crystal; case; functional; remark; electric quadrupole interaction constant C_Q(⁶⁷Zn) [MHz]
amorphous InGaZnO4 with a low mass density of 5.24 g cm⁻³; Zn atom (bonded to 4 O at 1.93 to 2.01 Å), no defects, quench #5; HSE06 on r2SCAN geometries; "such values missed their lab check; a learned potential made the glass; the sign means little, as η is near 1"; 10.9